Calculated properties

At the PBEsol level, monoclinic As₂GeOSi [P2₁] shows an average distance between each Si atom and its closest neighbour of 1.655 Å and an average distance between each Ge atom and its closest neighbour of 1.847 Å.